DFT results

| Compound | Case | Functional | Remark | Result |
|---|---|---|---|---|
| Q³ α-cristobalite SiO2(101) surface (4.9 SiOH nm⁻²) | band of the O-H stretch of OH bonded to Si (one mode per cell) at the reacting site after the step O-HfCl3* + iPrOH → O-HfCl2(OiPr)* + HCl (earlier: HfCl4 binds at O-H and loses Cl as HCl), slab model with a cell area of 1.6 nm² | rev-vdW-DF2 | not checked against measurements; the product may have lower forms | absolute IR intensity A per cell (E-field perpendicular to the surface) 2.1 km/mol |
| bare Ru(0001) | band of the C-C stretch of CH bonded to two C and Ru (mixed with the skeletal bend at Ru bonded to two C and 9 Ru; bend of CH bonded to two C and Ru; the 3rd highest in wavenumber of 4 such; one mode per cell) at the reacting site after the step C5H5* → C5H4* + H* (earlier: Cp is adsorbed alone), 1.0 nm² cell | PBEsol | not checked against measurements; the product may have lower forms | absolute IR intensity A per cell (E-field perpendicular to the surface) 0.8 km/mol |
| α-Al2O3(0001) (hydroxylated, bridging OH: 15.3 nm⁻²) | band of the O-H stretch of hydrogen-bonded OH bonded to two Al (the lower in wavenumber of 2 such; one mode per cell) at the reacting site before the step O-SiMe3* + Al2Me6 → O-Al2Me5* + SiMe4 (earlier: SiMe3(NMe2) binds at O-H and loses NMe2 as HNMe2), slab model with a cell area of 1.4 nm² | PBEsol | not checked against measurements | absolute IR intensity A per cell (E-field perpendicular to the surface) 0.0 km/mol |
| (110)-oriented silicon with hydrogen surface termination outside the reaction site | band of the Si-H stretch of SiH bonded to Si (one mode per cell) at the reacting site after the step Si2H5* → SiH* + SiH4(g) (at two bonded surface atoms (Si-Si2H5 and Si-H)), slab model with a cell area of 1.3 nm² | r2SCAN+rVV10 | not checked against measurements; the product may have lower forms | absolute IR intensity A per cell (E-field perpendicular to the surface) 2.8 km/mol |
| β-Si3N4(0001) (NH2: 6.0 nm⁻², NH: 6.0 nm⁻²) | band of the rock of CH3 bonded to N (mixed with the rock of CH3 bonded to C; the higher in wavenumber of 2 such; 2 modes per cell) at the reacting site before the step N-Hf(NH2)(NEtMe)2* + NH3 → N-Hf(NH2)2(NEtMe)* + HNEtMe (earlier: Hf(NEtMe)4 binds at N-H and loses NEtMe as HNEtMe, then NH3 replaces the grafted group's NEtMe with NH2, releasing HNEtMe), slab model with a cell area of 1.5 nm² | PBEsol | not checked against measurements | absolute IR intensity A per cell (E-field perpendicular to the surface) 11 km/mol |
| hydroxylated hexagonal La2O3(0001), with 10.0 OH per nm² | band of the bend of OH bonded to two La (mixed with the bend of OH bonded to three La; one mode per cell) at the reacting site after the step O-H* + MoO2Cl2 → O-MoO2Cl* + HCl, 1.2 nm² cell | PBEsol | not checked against measurements; one of several forms of this termination; the product may have lower forms; less sure, as it couples to atoms that were held; rough, from few k-points | I_IR per cell (in-plane, x + y) 15 km/mol |
| AlN(10-10), with one NH2 on each top Al and one H on each top N | band of the bend of NH bonded to Al and Hf (mixed with the antisymmetric Al-N stretch of NH bonded to three Al; the lower in wavenumber of 2 such; one mode per cell) at the reacting site after the step N-H* + Hf(NEtMe)4 → N-Hf(NEtMe)3* + HNEtMe, 0.9 nm² cell | PBEsol | not checked against measurements; the product may have lower forms | absolute IR intensity A per cell (E-field perpendicular to the surface) 0.9 km/mol |
| amorphous HfO2 with 6.7 OH per nm² | band of the bend of OH bonded to two Hf (mixed with the symmetric Hf-O stretch of OH bonded to two Hf; the 5th highest in wavenumber of 5 such; 2 modes per cell) at the reacting site before the step O-H* + MoO2Cl2 → O-MoO2Cl* + HCl, 1.2 nm² cell | r2SCAN+rVV10 | not checked against measurements; one small patch, and a learned potential made the glass; less sure, as it couples to atoms that were held | absolute IR intensity A per cell (E-field perpendicular to the surface) 25 km/mol |
| (111) face of germanium with one hydrogen atom chemisorbed on each outermost atom | band of the Ge-H stretch of GeH bonded to three Ge (4 modes per cell) at the reacting site after the step Ge-H* + Hf(NMe2)4 → Ge-Hf(NMe2)3* + HNMe2, slab model with a cell area of 1.2 nm² | rev-vdW-DF2 | not checked against measurements; the product may have lower forms | absolute IR intensity A per cell (E-field perpendicular to the surface) 85 km/mol |
| amorphous InGaZnO4 slab bearing 6.9 OH per square nanometer of surface | band of the Al-O stretch of OH bonded to Al, Ga and In (mixed with the Ga-O stretch of O bonded to Al, Ga and In; 2 modes per cell) at the reacting site after the step O-H* + O-AlMe2* → (O)2AlMe* + CH4 (earlier: AlMe3 monomer binds at O-H and loses Me as CH4), slab model with a cell area of 1.2 nm² | PBEsol | not checked against measurements; one small patch, and a learned potential made the glass; another conformer than in r2SCAN+rVV10; the product may have lower forms | absolute IR intensity A per cell (E-field perpendicular to the surface) 2.8 km/mol |
| clean (110) surface of molybdenum | band of the Si-C stretch of CH3 bonded to Si (one mode per cell) at the reacting site before the step F* + SiMe3* → SiMe3F (earlier: SiMe3F dissociates at its bond to F), slab model with a cell area of 1.1 nm² | r2SCAN+rVV10 | not checked against measurements | absolute IR intensity A per cell (E-field perpendicular to the surface) 2.4 km/mol |